When the reaction HfCl4 → HfCl3* + Cl* at a full inhibitor layer of methanesulfonic acid (bound by MeSO3H → CH3SO3* + ½ H2; 5.7 per nm²) on clean Ru(0001) surface (10 Pa gas pressure, 1.57 nm² cell) is calculated with transition-state theory on rev-vdW-DF2//r²SCAN+rVV10 (remark: not checked against measurements; from a constrained structure, not a true saddle; includes a rearrangement of the surface; the inhibitors move aside, over an unknown barrier; the top may be a constrained point on the way into the layer; with estimated vibrations), the log k (base 10, k in s⁻¹) for the surface reaction from the adsorbed state at 250 °C is -1.9.
We ran harmonic transition-state theory on rev-vdW-DF2 on the ligand dissociation step Al(N(CH3)2)Br_ads → AlBr_ads + N(CH3)2_ads on the Al-terminated Al3Ta(110) slab (remark: this method missed its lab check on barriers) and found that its lg(k_fwd/s⁻¹) at 200 °C is 1.3, its lg(k_fwd/s⁻¹) at 300 °C is 3.4 and its lg(k_fwd/s⁻¹) at 400 °C is 4.9.
When a vacancy of Si in Si2N2O in Cmc21 (charge -3, spin 1/2, about C1 symmetry, nucleus: Si with 1 O at 1.63 Å and 3 N at 1.65 to 1.74 Å, 1.65 Å from the atom with the most spin) is calculated with DD-PBE0 on HSE06 geometries (remark: the isotropic part lacks core polarization), the ²⁹Si isotropic hyperfine coupling constant is 32.9 MHz and the ²⁹Si anisotropic hyperfine parameter b (with A∥ = a + 2b) is -1.80 MHz.
When gaseous SiHCl2Br (name: bromodichlorosilane) is calculated with ωB97M-V//ωB97X-D3(BJ), the Si(3p) character of the attached electron's orbital at the anion's equilibrium geometry is 30 %, the Si(3s) character of the attached electron's orbital at the anion's equilibrium geometry is 24 %, the Br(4p) character of the attached electron's orbital at the anion's equilibrium geometry is 20 %, the Cl(3p) character of the attached electron's orbital at the anion's equilibrium geometry is 19 % and the r_rms of the extra electron's orbital in the relaxed anion is 2.1 angstrom.
When the reaction [C2H2N3]* + Mo(CO)6 → [C2H2N3]Mo(CO)5* + CO at a full inhibitor layer of 1,2,4-triazole (bound by triazole + OH* → C2H2N3* + H2O; 3.4 per nm²) on a-SiO2 with a surface OH coverage of 4.1 per nm² (10 Pa gas pressure, 1.45 nm² cell) is calculated with transition-state theory on rev-vdW-DF2//r²SCAN+rVV10 (remark: not checked against measurements; one patch of a glass that a learned potential made; the slab has a lower form; with estimated vibrations), the Arrhenius activation energy for desorption of the gaseous product at 250 °C is 0.08 eV and the log10 of the desorption rate constant of the gaseous product in s⁻¹ at 250 °C is 12.7.
We ran r2SCAN on an O atom (neighbours Ga at 1.85 Å (which has 4 O), In at 2.14 Å (4 O), Zn at 2.14 Å (4 O), Zn at 2.16 Å (5 O); 2.4 Å from the defect) at an O vacancy (charge +2; the missing O was bonded to 1 In, 1 Ga and 2 Zn; nearest metals In at 2.4 Å, Zn at 2.5 Å, Zn at 2.8 Å, Ga at 3.0 Å and Ga at 3.3 Å) in a-InGaZnO (In:Ga:Zn = 1:3:2) (remark: such values missed their lab check; a learned potential made the glass) and found that its NQCC C_Q for ¹⁷O is 2.93 MHz and its electric-field-gradient (EFG) asymmetry η is 0.46.
We ran vdW-DF2 on adsorbed CH2 on bare W(110) (undissociated, 0.88 molecules/nm²) (remark: the same calculation in r2SCAN+rVV10 missed its lab check) and found that its E_ads (negative for stable adsorption) is -4.26 eV.
We ran B2GP-PLYP-D3(BJ)//ωB97X-D3(BJ) on the gas-phase dissociative ionization e⁻ + OsMe4 → OsMe3 + CH3⁺ + 2 e⁻ (remark: not checked against measurements) and found that its thermochemical onset at 0 K is 12.77 eV.